* ScRh2Ni (P4/mmm), Pt substituting for Ni, 1 in 8: PBEsol substitutional energy -0.90 eV
* cubic Pt-Pd compound Pt₇Pd (No. 225), Ag-on-Pt substitution (next to 12 Pt), site fraction 1/28: PBEsol substitutional energy 0.35 eV
* rhombohedral gallium(II) sulfide (No. 166), Co-on-S substitution, site fraction 1/14: vdW-DF2 substitutional energy 3.57 eV
* tetragonal ordered InAs₀.₅Sb₀.₅ (No. 122), S-on-As substitution, site fraction 1/8: r²SCAN+D3(BJ) (remark: doubtful: it includes the strain energy of another functional's geometry) substitutional energy 0.02 eV
* orthorhombic indium aluminum arsenide In₄Al₃As₇ (No. 44), Te-on-As substitution (next to 3 Al and 1 In), site fraction 1/14: PBEsol (remark: doubtful) substitutional energy 0.75 eV
* monoclinic V₂Mo₂Se₇Te (No. 8), Cr-on-vanadium substitution (next to 4 Se and 2 Te), site fraction 1/4: rVV10 substitutional energy 0.75 eV
* Cu2SiSSe2 (Cmc21), In substituting for Si, 1 in 6: PET-OMat-S (machine-learned potential) substitutional energy -0.25 eV
* tetragonal silver antimony telluride (No. 141), Ge-on-Sb substitution, site fraction 1/8: PET-OMat-S (machine-learned potential) (remark: doubtful) substitutional energy 0.08 eV
* Sc7Te (Cmcm), S substituting for Te, 1 in 4: PBEsol (remark: doubtful: it relaxed to a cell whose proportions differ from the given one's by over 8%) substitutional energy -0.97 eV
* NbMo2Se4Te2, Cr substituting for Mo (next to 6 Se) in a sheet, 1 in 6: LDA (remark: doubtful: it includes the strain energy of another functional's geometry) substitutional energy 0.72 eV
* trigonal tantalum niobium molybdenum phosphide TaNbMoP₃ (No. 156), Hf-on-Ta substitution, site fraction 1/4: LDA (remark: doubtful: it includes the strain energy of another functional's geometry) substitutional energy -0.42 eV
* monoclinic iridium tin selenide IrSnSe (No. 14), As-on-Sn substitution, site fraction 1/12: PBEsol substitutional energy 0.73 eV
* tetragonal manganese aluminum silicide Mn₄Al₁₃Si₄ (No. 119), Cu-on-Mn substitution, site fraction 1/8: r²SCAN+rVV10 (remark: doubtful) substitutional energy 1.48 eV
* tetragonal Sc-Ru-Ga-Al compound Sc₂Ru₄GaAl (No. 123), Cd-on-Ga substitution, site fraction 1/4: PBEsol substitutional energy 1.89 eV
* trigonal indium gallium aluminum nitride In₃GaAl₄N₈ (No. 156), O-on-N substitution (site 2 of 8), site fraction 1/32: r²SCAN+rVV10 (remark: doubtful) substitutional energy -1.76 eV
* tetragonal Sc₅As₄S (No. 87), Sn-on-As substitution, site fraction 1/16: PET-OMat-S (machine-learned potential) substitutional energy 2.19 eV
* hexagonal Ir-Ga compound IrGa₂ (No. 189), In-on-Ga substitution (12-fold site), site fraction 1/18: HSE06 substitutional energy 1.00 eV
* tetragonal iridium oxide (No. 136), Y-on-Ir substitution, site fraction 1/8: r2SCAN (remark: doubtful) substitutional energy -5.62 eV
* K2NiF4-type ZrBa₂O₄, Ca-on-Zr substitution, site fraction 1/5: r²SCAN+rVV10 substitutional energy 7.40 eV
* tetragonal Ti-In-Al compound Ti₃InAl₂ (No. 123), Mo-on-Ti substitution (next to 8 Al and 4 Ti), site fraction 1/12: r²SCAN+SOC substitutional energy 0.44 eV
* tetragonal lead cadmium telluride Pb₆CdTe₇ (No. 139), In-on-Pb substitution (site 2 of 3), site fraction 1/12: PBEsol substitutional energy 0.37 eV
* tetragonal Sr-Mg-Zn-Ga compound SrMgZnGa₂ (No. 119), Li-on-Ga substitution, site fraction 1/10: r2SCAN substitutional energy 1.12 eV
* orthorhombic V₅B₂Ge (No. 69), Zn-on-Ge substitution, site fraction 1/4: SevenNet-l3i5 (machine-learned potential) substitutional energy 1.41 eV
* triclinic magnesium cadmium tin oxide MgCd₂Sn₃O₆ (No. 1), Ga-on-Cd substitution (site 1 of 2), site fraction 1/4: r²SCAN+D3(BJ) substitutional energy 0.53 eV